First-principles data

According to r2SCAN+rVV10, the reaction Al(NH3)2* + 3 F* → Al vacancy + AlF3(NH3)2(g) at a top Al atom (originally bonded to 5 F) on AlF$_3$ in the amorphous phase (simulation cell with a 1.39 nm² cross-section parallel to the surface) (remark: not checked against measurements; one site of one small amorphous model) has a desorption energy of the etch product of 4.02 eV.
At the r2SCAN+rVV10 level, O-precovered W(110) (θ_O = 0.5 ML, 2×1, threefold hollows) after F adsorption to a coverage of 7.1 nm⁻² (simulation cell with a 1.13 nm² cross-section parallel to the surface) (remark: a rebuilt layer, which a real surface needn't reach; this method missed its lab check on level shifts) shows a work function of 6.15 eV and a change in work function from the unmodified surface of 1.02 eV.
At the r²SCAN level, ruthenium diffusing by the vacancy mechanism in Ni$_2$Si (space group No. 62) (substitutional on the Ni site, paired with a Ni vacancy, b < a < c setting) (remark: this method missed its lab check) shows an activation energy of diffusion at a fixed vacancy concentration of 1.35 eV.
According to r2SCAN+rVV10, an isolated W adatom on Cu(100) with 25% Ru in the top layer (remark: not checked against measurements; the adatom is metastable, as it's lower once it enters or rearranges the surface; the slab's magnetism may be an artefact; the added element's arrangement is assumed) has a barrier for exchange with a surface atom of 0.345 eV.